Computed values

With r²SCAN+SOC, we obtain for the (11-20) surface plane of AuInSb (No. 156) (8.1 Å thick film) a work function φ of 4.5 eV. Calculations on the (110) surface plane of VNi5 (No. 12) (12.5 Å thick film) with HISS yield a work function φ of 4.7 eV.